Formula	System	Theory	Remark	Result
aqueous cleavage of the Si-C bond of Si(OH)F2-CH2SiH3 (a cluster model of SiC or SiCO) by HF with H3O⁺	reactants plus 3 explicit H2O, preformed etchant complex conc. 1 M, associative mechanism	ωB97M-V/SMD//B3LYP-D4	this method missed its lab check	gas-phase electronic term ΔE‡_gas of the Gibbs energy of activation at 25 °C 44.1 kJ mol⁻¹; continuum solvation contribution to the Gibbs energy of activation at 25 °C 33.2 kJ mol⁻¹; ZPE contribution to ΔG‡ at 25 °C 11.6 kJ mol⁻¹; thermal enthalpy contribution to ΔG‡ at 25 °C -0.3 kJ mol⁻¹; entropic contribution (−TΔS‡) to the Gibbs free energy of activation at 25 °C 55.7 kJ mol⁻¹
chlorinated monoclinic HfO2 (-111), terminal Cl density 2.3 nm⁻², bridging Cl density 6.9 nm⁻²	C atom (bonded to H and 2 O) of intact adsorbed HCOOH, 0.76 nm⁻² coverage	PBEsol ΔSCF on r²SCAN+rVV10 geometries	not checked against measurements; less sure, as electrons probably drifted into a level that the hole pulls down	C 1s binding energy shift vs. gaseous HCOOH (reference C bonded to H and 2 O) -0.51 eV
MoO3(010) (α phase, bare surface)	ligand transfer O* + SOBr2 → O-SOBr* + Br*, which hands Br to a top Mo atom (originally bonded to 6 O), 1.29 nm^2 surface supercell	HSE06-D3(BJ)//r²SCAN+rVV10	not checked against measurements; the slab may be too thin	reactant adsorption energy before reaction (negative means binding) -0.45 eV; reaction energy with the separated reactants as the zero of energy 0.76 eV
•N≡Si2Ga dangling bond with an added F, near the interface of Si3N4 on polar-face GaN	a-Si3N4/GaN(0001) Ga-face, interface 1, 1.3 Å into the a-Si3N4	DFT-HSE06	one site in one model; the site was built around H, so may be tight; a lower structure may be missing; the passivant doesn't stay bonded at the defect; the defect moves or rebonds away from this site; not checked against measurements	detachment energy of fluorine as a free atom, with the charge state staying at -1 2.20 eV; BE w.r.t. free F atom (positive = bound, midgap E_F in GaN) 2.44 eV; BE w.r.t. free F atom (positive = bound, E_F at GaN CB edge) 4.05 eV